Simulation summary

Calculations on Si on Mo's site in 2H-MoTe2 [P63/mmc] with DFT-HSE06 yield a minimum Si–Te interatomic distance in charge state -2 of 2.60 Å and a Δr(Si) from the lattice site, q = -2 of 0.91 Å.